At the PBEsol level, the band of the bend of SiH bonded to three Si (2 modes per cell) at the reacting site after the step O-H* + HfCl4 → O-HfCl3* + HCl on Si(100)-(2×1), with one OH and one H on each dimer, and every OH on the same side of the row (1.2 nm² cell) (remark: not checked against measurements; the product may have lower forms) shows an integrated IR absorption intensity per cell, polarised along the surface normal of 0.9 km/mol. According to r2SCAN+rVV10, the band of the O-H stretch of hydrogen-bonded OH bonded to Hf and Si (one mode per cell) at the reacting site before the step O-H* + O-HfI3* → (O)2HfI2* + HI (earlier: HfI4 binds at O-H and loses I as HI) on a-SiO2 terminated by OH at an areal density of 4.1 nm⁻² (simulation cell of 1.5 nm²) (remark: not checked against measurements; one small patch, and a learned potential made the glass) has an integrated IR absorption intensity per cell, polarised along the surface normal of 130 km/mol. At the rev-vdW-DF2 level, the band of the bend of OH bonded to two Hf (the lower in wavenumber of 2 such; 2 modes per cell) at the reacting site after the step O-H* + MoOCl4 → O-MoOCl3* + HCl on hydroxylated m-HfO2(-111) surface (OH coverage: 2.3 nm⁻² terminal, 2.3 nm⁻² bridging) (simulation cell of 1.3 nm²) (remark: not checked against measurements; other bonds also changed, which the equation doesn't show; the product may have lower forms; less sure, as it couples to atoms that were held) shows an integrated IR absorption intensity per cell, polarised along the surface normal of 16 km/mol. At the PBEsol level, the band of the symmetric C-H stretch of CH3 bonded to O (one mode per cell) at the reacting site before the step OMe* → O* + CH3* (earlier: OMe is adsorbed alone) on pristine Ru(0001) (simulation cell of 1.0 nm²) (remark: not checked against measurements) shows an integrated IR absorption intensity per cell, polarised along the surface normal of 18 km/mol. According to rev-vdW-DF2, the band of the symmetric N-H stretch of NH2 bonded to Si (one mode per cell) at the reacting site after the step Ru(chd)(CO)3 → Ru(chd)(CO)2* + CO (chd = 1,3-cyclohexadiene) on β-Si3N4(0001) with 6.0 NH2/nm² and 6.0 NH/nm² (simulation cell of 1.5 nm²) (remark: not checked against measurements; the product may have lower forms) has an integrated IR absorption intensity per cell, polarised along the surface normal of 2.1 km/mol. According to r2SCAN+rVV10, the band of the N-H stretch of weakly hydrogen-bonded NH bonded to Al and Hf (one mode per cell) at the reacting site after the step N-H* + Hf(NEtMe)4 → N-Hf(NEtMe)3* + HNEtMe on AlN(10-10), with one NH2 on each top Al and one H on each top N (0.9 nm² cell) (remark: not checked against measurements; noisy force constants; the product may have lower forms) has an integrated IR absorption intensity per cell, polarised along the surface normal of 0.7 km/mol. At the PBEsol level, the band of the Ge-H stretch of GeH bonded to three Si (one mode per cell) at the reacting site after the step O-H* + MoO2Cl2 → O-MoO2Cl* + HCl on Si0.5Ge0.5(100), with OH on each dimer's Si and H on its Ge, on alternate sides of the row (1.2 nm² cell) (remark: not checked against measurements; one random arrangement of the alloy; the product may have lower forms; rough, from few k-points) shows an in-plane IR intensity per cell (x + y) of 33 km/mol. At the r2SCAN+rVV10 level, the band of the bend of OH bonded to Ga and In (the 2nd highest in wavenumber of 4 such; one mode per cell) at the reacting site before the step O-SiH2(NEt2)* + H2O → O-SiH2(OH)* + HNEt2 (earlier: SiH2(NEt2)2 binds at O-H and loses NEt2 as HNEt2) on a-InGaZnO4 terminated by OH at an areal density of 6.9 nm⁻² (simulation cell of 1.2 nm²) (remark: not checked against measurements; one small patch, and a learned potential made the glass) shows an integrated IR absorption intensity per cell, polarised along the surface normal of 1.3 km/mol.